First-principles data

compound; symmetry; system; method; remark; result
delta′-Ti2N(101) surface; -; t_film = 14.9 Å; GGA-PBEsol; -; near-Fermi-level density of states (DOS, window half-width ≈ 0.2 eV) 0.702 states/eV per atom
Hg3Yb; P63/mmc; -; r2SCAN meta-GGA; doubtful: two programs disagree under PBEsol; near-Fermi-level density of states (DOS, window half-width ≈ 0.2 eV) 0.400 states/eV per atom
CuRh5Y6(010) surface; Cmmm; t_film = 7.2 Å; r2SCAN+SOC; doubtful; near-Fermi-level density of states (DOS, window half-width ≈ 0.2 eV) 0.619 states/eV per atom
Cr8Mo; -; slab model of the (101) surface, roughly 8 Å in thickness, corresponding to a {310} face of the cubic parent; HSE06 hybrid DFT; -; near-Fermi-level density of states (DOS, window half-width ≈ 0.2 eV) 0.611 states/eV per atom
NiMgSi(100) surface; P4/nmm; t_film = 9.6 Å; r2SCAN+rVV10; -; near-Fermi-level density of states (DOS, window half-width ≈ 0.2 eV) 0.549 states/eV per atom
SnHf2; -; slab model of the (001) surface, t ≈ 14 Å, outermost Hf atoms replaced with Nb; TM; -; near-Fermi-level density of states (DOS, window half-width ≈ 0.2 eV) 1.202 states/eV per atom
Pt2La2Ca(100) surface; P4/mbm; t_film = 11.9 Å; HSE06 hybrid DFT; -; near-Fermi-level density of states (DOS, window half-width ≈ 0.2 eV) 0.729 states/eV per atom
NiV; -; slab model of the (110) surface, roughly 9 Å in thickness, corresponding to a {100} face of the cubic parent; r2SCAN meta-GGA; -; near-Fermi-level density of states (DOS, window half-width ≈ 0.2 eV) 1.226 states/eV per atom
Zn3Zr(0001) surface; P63/mmc; t_film = 4.3 Å; WC; doubtful; near-Fermi-level density of states (DOS, window half-width ≈ 0.2 eV) 0.844 states/eV per atom
Al3AgNi(11-20) surface; R3m; t_film = 4.2 Å; GGA-PBEsol; doubtful: this method may have relaxed the cell to another structure than the given one; near-Fermi-level density of states (DOS, window half-width ≈ 0.2 eV) 0.814 states/eV per atom
BaSbAs; P3m1; -; DFT-LDA; -; "near-Fermi-level density of states (DOS, window half-width ≈ 0.2 eV) 0.185 states/eV per atom; Fermi-surface average of v_F 5.872 10⁵ m/s"
Ti6NO; P-31c; (10-11) surface, 8.0 Å film; HSE06 hybrid DFT; -; near-Fermi-level density of states (DOS, window half-width ≈ 0.2 eV) 0.546 states/eV per atom
TaSe4(110) surface; P4/mcc; t_film = 12.5 Å; GAM; -; near-Fermi-level density of states (DOS, window half-width ≈ 0.2 eV) 0.238 states/eV per atom
SrPdAuSi2; I-4m2; (100) surface, 4.3 Å film; HSE06 hybrid DFT; doubtful; near-Fermi-level density of states (DOS, window half-width ≈ 0.2 eV) 0.412 states/eV per atom
MgAg3Zn3; P63/m; (10-10) surface, 13.0 Å film; optPBE-vdW; -; near-Fermi-level density of states (DOS, window half-width ≈ 0.2 eV) 0.308 states/eV per atom
Al3Pd2RhHf3; -; slab model of the (10-10) surface, ~12 Å thick, indexed on the ordered crystal's axes, outermost Pd replaced by Pt; GGA-PBEsol; -; near-Fermi-level density of states (DOS, window half-width ≈ 0.2 eV) 0.714 states/eV per atom